Computed values

| formula | system | theory | remark | log10 θ$_{mol}$,eq (fractional, non-reactive) at 250 °C |
|---|---|---|---|---|
| amorphous SiO2 with 4.1 OH per nm² | H2 adsorbed on a full inhibitor layer of bis(dimethylamino)dimethylsilane (bound by SiMe2(NMe2)2 + H* → SiC4H12N* + C2H7N; 2.1 per nm²), 1.45 nm² cell, gas at 10 Pa | transition-state theory on ωB97M-V//r2SCAN+rVV10 | r2SCAN+rVV10 missed its lab check on layers' densities and losses; one patch of a glass that a learned potential made; the slab has a lower form | -8.3 |
| clean ruthenium (0001) surface | HfCl4 adsorbed on a full inhibitor layer of acetylacetone (enol) (bound by Hacac → C5H7O2* + ½ H2; 2.5 per nm²), 10 Pa gas pressure, 1.57 nm² cell | transition-state theory on r2SCAN+rVV10 | not checked against measurements; with estimated vibrations | -1.3 |
| clean tungsten (110) surface | (cyclopentadienyl)tris(dimethylamido)hafnium adsorbed on a full inhibitor layer of butylamine (bound by BuNH2 → C4H10N* + ½ H2; 6.1 per nm²), 10 Pa gas pressure, 1.48 nm² cell | transition-state theory on r2SCAN+rVV10 | not checked against measurements; with estimated vibrations | -10.2 |
| clean TiN(100) | tricarbonyl(trimethylenemethane)ruthenium adsorbed on a full inhibitor layer of bis(dimethylamino)dimethylsilane (bound by SiMe2(NMe2)2 → SiC4H12N* + C2H6N*; 1.1 per nm²), 10 Pa gas pressure, 1.78 nm² cell | transition-state theory on optB88-vdW//r2SCAN+rVV10 | not checked against measurements; its electronic state is in doubt; with estimated vibrations | -5.3 |
| clean copper (111) surface | RuO4 adsorbed on a full inhibitor layer of 2,2,6,6-tetramethyl-3,5-heptanedione (enol) (bound by Hthd → C11H19O2* + ½ H2; 1.3 per nm²), less one molecule per cell,, 10 Pa gas pressure, 1.48 nm² cell | transition-state theory on r2SCAN+rVV10 | not checked against measurements; a better pose may have been missed; the inhibitors move aside, over an unknown barrier; with estimated vibrations | 0.0 |
| amorphous Si$_3$N$_4$ with surface densities of 4.3 NH$_2$ and 4.3 NH per nm² | pentakis(dimethylamido)tantalum adsorbed, 10 Pa gas pressure, 1.16 nm² cell | transition-state theory on r2SCAN+rVV10 | not checked against measurements; one patch of a glass that a learned potential made; the slab has a lower form | -5.9 |
| amorphous Al$_2$O$_3$ with 7.2 OH/nm² | H2 adsorbed on a full inhibitor layer of aniline (bound by aniline + OH* → C6H6N* + H2O; 4.5 per nm²), 10 Pa gas pressure, 1.11 nm² cell | transition-state theory on r2SCAN+rVV10 | this method missed its lab check on layers' densities and losses; one patch of a glass that a learned potential made; the slab has a lower form | -9.0 |
| clean molybdenum (110) surface | bis(diethylamino)silane adsorbed on a full inhibitor layer of butanethiol (bound by BuSH → C4H9S* + ½ H2; 5.9 per nm²), 10 Pa gas pressure, 1.54 nm² cell | transition-state theory on r2SCAN+rVV10 | not checked against measurements; with estimated vibrations | -10.8 |
| amorphous Ta2O5 with 4.7 OH per nm² | bis(ethylcyclopentadienyl)ruthenium adsorbed on a full inhibitor layer of aniline (bound by aniline + OH* → C6H6N* + H2O; 3.9 per nm²), 1.27 nm² cell, gas at 10 Pa | transition-state theory on optB88-vdW//r2SCAN+rVV10 | not checked against measurements; one patch of a glass that a learned potential made; the slab has a lower form; with estimated vibrations | -5.8 |
| amorphous HfO$_2$ with 6.7 OH/nm² | p-toluidine adsorbed, 10 Pa gas pressure, 1.19 nm² cell | transition-state theory on ωB97M-V//r2SCAN+rVV10 | not checked against measurements; one patch of a glass that a learned potential made | -0.2 |
| Si(100)-(2×1) with two H per dimer, one on each dimer atom | MoCl5 adsorbed, 10 Pa gas pressure, 1.18 nm² cell | transition-state theory on rev-vdW-DF2//r2SCAN+rVV10 | not checked against measurements | -6.4 |